Computed values

| Compound | System | Theory | Remark | Bader atomic charge q(Ta) in the electronic ground state [e] | Bader charge on Ta in the core-hole state, including the charge of the hole [e] |
|---|---|---|---|---|---|
| clean c-TaN(100) with a distorted structure | surface Ta atom (bonded to 5 N, and to Si of the adsorbate; 0.6 Å below the adsorbate-free surface's top heavy atom) beside reacted SiHCl3 (split into Cl2HSi (on Ta) and Cl (on Ta)), coverage 0.65 per nm² | r²SCAN on r²SCAN+rVV10 geometries | the thin slab distorts; the surface is metastable, as it has a lower form; other products may be lower | 1.76 | 1.23 |